Mg2InB2 (space group P-6m2, No. 187) by r²SCAN -> net magnetic moment 0.00 μB per atom
Si2As (space group R-3, No. 148) by HSE06+D3 -> net magnetic moment 0.00 μB per atom